We ran PET-OMAD-S (machine-learned potential) on Mg2Cd2HgTe5 (R3m) and found that its cell volume per atom is 33.9 Å^3/atom.
When YLu3Zn2In2 (P-4m2) is calculated with r2SCAN, the cell volume per atom is 23.3 Å^3/atom.
We ran HSE06 on Li2NaTa3O9 (P-3m1) and found that its cell volume per atom is 12.2 Å^3/atom.
We ran r2SCAN-L on PtNiCoAl3 (P4mm) and found that its cell volume per atom is 12.6 Å^3/atom.